Simulation summary

When C2 on CHC/Rh(111) at a precoverage of 3.0 CHC/nm² (1.01 nm² surface supercell) is calculated with rev-vdW-DF2 (remark: this method missed its lab check on clean surfaces), the formation energy w.r.t. CH$_4$(g) + H$_2$(g) is 3.80 eV and the adsorption energy difference from the bare surface (positive if weaker) is 0.28 eV.
When a Si vacancy near the interface of nitrided SiO$_2$ on the polar faces of 4H-SiC (1.3 Å into the 4H-SiC from interface 2, the C face, (000-1), of 4H-SiC against nitrided SiO2, at a site bonded to 2 C + 2 N, Fermi level at the VBM of 4H-SiC, against Si) is calculated with r²SCAN (remark: one site in one model; the defect moves or rebonds away from this site; includes a wider rearrangement of the stack; not converged with the cell's size; not checked against measurements), the E$_{form}$(q = +2) is 2.41 eV and the E$_{form}$(q = +1) is 3.64 eV.
When germanium on the silicon site near the SiO$_2$/Si$_3$N$_4$ interface (0.9 Å into the amorphous SiO2 from interface 2, at a site bonded to 1 N + 3 O, Fermi level at the VBM of amorphous Si3N4, against Ge and Si) is calculated with r²SCAN (remark: one site in one model; not checked against measurements), the E$_{form}$(q = 0) is 3.35 eV, the E$_{form}$(q = -1) is 5.87 eV and the E$_{form}$(q = -2) is 8.33 eV.
We ran r2SCAN+rVV10//rev-vdW-DF2 on Sc(cyclo[CCHCHCHCH])(Me-amd)Cp adsorbed on Sc/Si-terminated ScSi(010) (axes c < a < b) (Me-amd: N,N'-dimethylacetamidinate) (remark: the same calculation in rev-vdW-DF2 missed its lab check; an adsorbate's ring lies on the surface, and has nearly left its metal) and found that its ΔE$_f$ [Sc(s), CH$_4$(g), NH$_3$(g), H$_2$(g) reference] is 11.72 eV.
When CH$_3$CH(CH$_2$)CH$_3$ adsorbed on Al/Cu-terminated θ-CuAl$_2$(101) is calculated with optB88-vdW//rev-vdW-DF2 (remark: the same calculation in rev-vdW-DF2 missed its lab check), the formation energy w.r.t. CH$_4$(g) + H$_2$(g) is 1.95 eV.
We ran RPBE//rev-vdW-DF2 on single H atom on CoAl(110) (Al/Co termination) with 4.4 preadsorbed AlCl per nm² (0.91 nm² surface supercell) (remark: the same calculation in rev-vdW-DF2 missed its lab check on clean surfaces) and found that its ΔE$_{form}$, H$_2$(g) reference is -0.52 eV and its adsorption energy difference from the bare surface (positive if weaker) is 0.08 eV.
We ran optB88-vdW//rev-vdW-DF2 on cyclic CCCHCCH(O)CH adsorbed on the Ir(100) surface (remark: the same calculation in rev-vdW-DF2 missed its lab check) and found that its formation energy taking H$_2$O(g), CH$_4$(g) and H$_2$(g) as reference states is 7.67 eV.
We ran r2SCAN+rVV10//rev-vdW-DF2 on Cp adsorbed on Si-terminated TaSi2(10-12) precovered with 15.7 Si per nm² (1.53 nm² surface supercell) (remark: the same calculation in rev-vdW-DF2 missed its lab check on clean surfaces; the layer has a lower arrangement that the search missed; the layer is metastable) and found that its formation energy w.r.t. CH$_4$(g) + H$_2$(g) is 5.13 eV and its adsorption energy difference from the bare surface (positive if weaker) is -0.68 eV.
When interstitial H in the near-interface region of the SiO$_2$/GaN(1$\bar{1}$00) system (2.9 Å into the amorphous SiO2 from interface 2, bonded to 1 O at charge +1, bonded to 2 Ga at charge -1, Fermi level at the VBM of GaN, against H2 molecules) is calculated with HISS (remark: one site in one model; not checked against measurements), the E$_{form}$(q = 0) is 2.27 eV.
We ran optB88-vdW//rev-vdW-DF2 on Ni(CH3N(CH3)CH2C(CH3)O)(dmap) adsorbed on Al-terminated NiAl(100) (dmap: 1-dimethylamino-2-propoxide) (remark: the same calculation in rev-vdW-DF2 missed its lab check; close to its periodic image, so may depend on the cell's size) and found that its formation energy referenced to solid Ni and gas-phase CH$_4$, H$_2$O, NH$_3$ and H$_2$ is 4.12 eV.
When adsorbed Co(CO)$_2$ on Si-terminated CoSi$_2$(111) carrying 2.7 pre-adsorbed Co per nm² (1.12 nm² surface supercell) is calculated with optB88-vdW//rev-vdW-DF2 (remark: the same calculation in rev-vdW-DF2 missed its lab check on clean surfaces; the program warned about an electronic state), the ΔE$_f$ [Co(s), CH$_4$(g), H$_2$O(g), H$_2$(g) reference] is 2.12 eV and the adsorption energy difference from the bare surface (positive if weaker) is 0.06 eV.
When Si on Hf's site near the interface of Hf0.5Zr0.5O2/SiO2 on Si(001) (0.9 Å into the amorphous Hf0.5Zr0.5O2 from interface 2, the first interface of SiO2 with Hf0.5Zr0.5O2, at a site bonded to 6 O, Fermi level at the VBM of Si, against Si and hcp Hf) is calculated with HSE06 (remark: one site in one model; a hybrid's energy for a metal is a doubtful reference; not checked against measurements), the E$_{form}$(q = -1) is 4.26 eV.
When a-In-Ga-Zn-O (In:Ga:Zn = 2:1:1) containing an Cl_i defect (at a site where it relaxes in charge state -1 to a chloride ion with one Cl–Zn bond of 2.30 Å and two Cl–In bonds of 2.74 and 2.85 Å, Fermi level at the CBM, relative to ½Cl$_2$) is calculated with DD-PBE0 (remark: a learned potential made the glass; not checked against measurements; one site in one model; includes a lasting rearrangement of the glass), the E$_{form}$, charge state -1 is -1.70 eV.
When interstitial hydrogen close to the interface of a-SiO$_2$ on 1L MoS$_2$ (0.4 Å into the monolayer MoS2 from interface 2, bonded to 1 O at charge +1, bonded to 1 S at charge -1, Fermi level at the VBM of monolayer MoS2, against H2 molecules) is calculated with HISS (remark: one site in one model; its depth differs with its charge; not checked against measurements), the E$_{form}$(q = +1) is -0.14 eV.
We ran r²SCAN on a vacant As site close to the coherent, pseudomorphic In$_{0.5}$Al$_{0.5}$As/In$_{0.5}$Ga$_{0.5}$As(001) interface (3.7 Å into the In0.5Ga0.5As from interface 1, at a site bonded to 2 Ga + 2 In, Fermi level at the VBM of In0.5Ga0.5As, against grey As) (remark: one site in one model; not converged with the cell's size; not checked against measurements) and found that its E$_{form}$(q = -1) is 3.28 eV.
We ran r²SCAN on the O-site Cl dopant in amorphous InGaZnO (In/Ga/Zn = 1/4/1) (mean over sites, E$_F$ = E$_c$, versus ½Cl$_2$ and ½O$_2$) (remark: a learned potential made the glass; not checked against measurements; some of its traps are shallow in r2SCAN, and may ionise in a larger cell) and found that its E$_{form}$, charge state -1 is 3.30 eV.
When NH$_2$NH adsorbed on the Ru(10$\bar{1}$5) surface precovered with 8.9 × 10^14 O atoms/cm² (1.35 nm² surface supercell) is calculated with r2SCAN+rVV10//rev-vdW-DF2 (remark: the same calculation in rev-vdW-DF2 missed its lab check on clean surfaces; the layer rearranges into a higher form than its reference, and a lower one may exist; the search may have missed a lower arrangement of the layer), the formation energy w.r.t. NH$_3$(g) + H$_2$(g) is 0.61 eV and the adsorption energy difference from the bare surface (positive if weaker) is 0.67 eV.
We ran r²SCAN on interstitial H near the GeO$_2$/Ge(110) interface (0.9 Å into the amorphous GeO2 from interface 2, bonded to 1 O at charge +1, bonded to 1 O at charge -1, Fermi level at the VBM of Ge, against H2 molecules) (remark: one site in one model; includes a wider rearrangement of the stack; the H stays a proton, with its electrons on the stack's own atoms; not checked against measurements) and found that its E$_{form}$(q = -1) is 0.78 eV.
When CH3CH2CH2C adsorbed on Al-terminated Ni2Al3(10-11) is calculated with RPBE//rev-vdW-DF2 (remark: the same calculation in rev-vdW-DF2 missed its lab check), the formation energy w.r.t. CH$_4$(g) + H$_2$(g) is 3.10 eV.
We ran r²SCAN on an N vacancy near the interface of Si3N4 on GaN(1-100) (1.6 Å into the GaN from interface 2, at a site bonded to 4 Ga, Fermi level at the VBM of GaN, against N2 molecules) (remark: one site in one model; not checked against measurements) and found that its E$_{form}$(q = +1) is 1.52 eV, its E$_{form}$(q = 0) is 3.76 eV, its E$_{form}$(q = -1) is 6.13 eV and its E$_{form}$(q = -2) is 9.58 eV.
We ran r2SCAN+rVV10//rev-vdW-DF2 on atomic H adsorbed on Al/Sc-terminated Al3Sc(111) precovered with 6.9 Sc per nm² (1.16 nm² cell) (remark: the same calculation in rev-vdW-DF2 missed its lab check on clean surfaces; the program warned about an electronic state) and found that its ΔE$_{form}$, H$_2$(g) reference is -1.26 eV and its adsorption energy difference from the bare surface (positive if weaker) is -0.76 eV.
When N on O's site near the interface of amorphous HfO2 on amorphous InGaZn4O7 (4.0 Å into the amorphous InGaZn4O7 from interface 2, at a site bonded to 1 Ga + 2 Zn, Fermi level at the VBM of amorphous InGaZn4O7, against N2 molecules and O2 molecules) is calculated with HISS (remark: one site in one model; includes a wider rearrangement of the stack; not converged with the cell's size; an unsure charge correction; not checked against measurements), the E$_{form}$(q = +5) is -7.05 eV.
We ran RPBE//rev-vdW-DF2 on Pt(CH3)(cod) adsorbed on Pt(111) (cod: 1,5-cyclooctadiene) (remark: the same calculation in rev-vdW-DF2 missed its lab check) and found that its formation energy with Pt(s), CH$_4$(g) and H$_2$(g) as reference states is 10.20 eV.
When interstitial H near the interface of pseudomorphic In0.5Ga0.5As on InP(001) (1.1 Å into the InP from interface 1, bonded to 1 P at charge +1, bonded to 2 In at charge -1, Fermi level at the VBM of In0.5Ga0.5As, against H2 molecules) is calculated with HSE06 (remark: one site in one model; its depth differs with its charge; not checked against measurements), the E$_{form}$(q = +1) is 0.55 eV.